Simulation summary

According to HSE06, a N antisite on the Si site (N_{Si}) in beta-silicon nitride (charge +2, spin 1/2, about Cs symmetry, nucleus: N with 3 N at 1.33 to 1.35 Å, part of the defect, 2.58 Å from the atom with the most spin) has an isotropic ¹⁴N hyperfine coupling a of -0.15 MHz, an axial ¹⁴N hyperfine coupling b (A∥ = a + 2b) of 0.21 MHz, a quadrupole coupling eQVzz/h of ¹⁴N of -0.59 MHz, a field-gradient asymmetry η of 0.00 and a net spin on the atom (in its Voronoi cell) of -0.001 electrons.